At the r²SCAN+U level, monoclinic Na2CuZnF6 (space group P21/c, #14) shows a formation energy from the elements of -2.56 eV per atom.

At the r2SCAN level, ScZr2Ga6 (space group P6/mmm) shows a formation energy from the elements of -0.57 eV per atom.

At the r2SCAN level, orthorhombic Ti2GaSi (space group Amm2, #38) shows a formation energy from the elements of -0.64 eV per atom.

According to r2SCAN, orthorhombic CaPt2Al4 (space group Pnma, #62) has a formation energy from the elements of -0.92 eV per atom.

According to r²SCAN+rVV10, Au2SCl2 (space group P-1) has a formation energy from the elements of -0.30 eV per atom.

At the r²SCAN+rVV10 level, LaSnOSe2 (space group P4/nmm) shows a formation energy from the elements of -1.92 eV per atom.

At the r²SCAN+rVV10 level, triclinic SrHgCl6 (space group P-1, #2) shows a formation energy from the elements of -1.37 eV per atom.

According to r²SCAN+rVV10, tetragonal BaAgInBi2 (space group I-4m2, #119) has a formation energy from the elements of -0.46 eV per atom.

According to r2SCAN, trigonal IrCu2 (space group P-3m1, #164) has a formation energy from the elements of 0.06 eV per atom.

According to r²SCAN+rVV10, orthorhombic BaCe2ZnP4 (space group Cmcm, #63) has a formation energy from the elements of -1.28 eV per atom.

According to r2SCAN, rhombohedral Cs2Mg3ScF12 (space group R-3m, #166) has a formation energy from the elements of -3.54 eV per atom.

According to r2SCAN, monoclinic TaNb5Ru4 (space group C2/m, #12) has a formation energy from the elements of -0.29 eV per atom.

At the r2SCAN level, monoclinic Sc2Ta4C3P3 (space group C2/c, #15) shows a formation energy from the elements of -0.98 eV per atom.

At the r²SCAN+rVV10 level, Cs4B9Se9 (space group P-1) shows a formation energy from the elements of -0.71 eV per atom.

According to r2SCAN, Ta5Mn6Al (space group Immm) has a formation energy from the elements of -0.12 eV per atom.

According to r2SCAN, TiAgB (space group R3m) has a formation energy from the elements of -0.51 eV per atom.

At the r²SCAN+U+rVV10 level, trigonal CdMnSnCl6 (space group P-31c, #163) shows a formation energy from the elements of -1.35 eV per atom.

At the r2SCAN level, monoclinic Ti4PSe5 (space group C2/m, #12) shows a formation energy from the elements of -1.29 eV per atom.

According to r2SCAN, orthorhombic CaYAu4 (space group Amm2, #38) has a formation energy from the elements of -0.73 eV per atom.

At the r²SCAN+U level, monoclinic Ce2ICl5 (space group Pm, #6) shows a formation energy from the elements of -2.54 eV per atom.

According to r2SCAN, hexagonal Zr5FeBi3 (space group P-62m, #189) has a formation energy from the elements of -0.41 eV per atom.

At the r2SCAN level, tetragonal CaY2Mg (space group P4mm, #99) shows a formation energy from the elements of 0.00 eV per atom.

At the r2SCAN level, hexagonal Ti4C2SbTe (space group P-6m2, #187) shows a formation energy from the elements of -0.80 eV per atom.

At the r²SCAN+U level, monoclinic Cu2O(SeO4) (space group C2/m, #12) shows a formation energy from the elements of -0.79 eV per atom.

According to r2SCAN, LiAgP2S6 (space group C2/c) has a formation energy from the elements of -0.41 eV per atom.

At the r²SCAN+rVV10 level, SrSnOTe (space group Pnma) shows a formation energy from the elements of -1.74 eV per atom.

According to r2SCAN, orthorhombic Co6Al5Ge (space group Cmmm, #65) has a formation energy from the elements of -0.46 eV per atom.

At the r²SCAN+rVV10 level, tetragonal Cs2AuBr7 (space group I4/mmm, #139) shows a formation energy from the elements of -0.98 eV per atom.

At the r2SCAN level, tetragonal TbCo9Si4 (space group I4/mcm, #140) shows a formation energy from the elements of -0.40 eV per atom.

According to r2SCAN, orthorhombic Nb2Pd (space group Fmmm, #69) has a formation energy from the elements of -0.24 eV per atom.

At the r2SCAN level, Li5Cu(PO4)2 (space group Pm) shows a formation energy from the elements of -2.35 eV per atom.

At the r²SCAN+U level, Ra2YCo3O7 (space group P2/m) shows a formation energy from the elements of -2.20 eV per atom.